[HSE06+D3] cubic Kr (Fm-3m, No. 225), P = 8 GPa: average electron effective mass = 0.34 m0; vs experiment: Kr (solid, Fm-3m) at ambient pressure: electron mass = 0.5 m_e (from Wannier series of methyl iodide impurity, impurity absorption spectra)